First-principles data

We ran r2SCAN+rVV10 on cubic Na<sub>3</sub>PSe<sub>4</sub> and found that its E<sub>form</sub> is -0.90 eV/atom.

When Cu<sub>2</sub>ZnSnSe<sub>2</sub>S<sub>2</sub> (C2) is calculated with r²SCAN, the E<sub>form</sub> is -0.52 eV/atom.

We ran r²SCAN on maleevite (BaSi<sub>2</sub>B<sub>2</sub>O<sub>8</sub>) and found that its E<sub>form</sub> is -3.00 eV/atom.

We ran r²SCAN on NbPtGe (Pnma) and found that its E<sub>form</sub> is -0.58 eV/atom.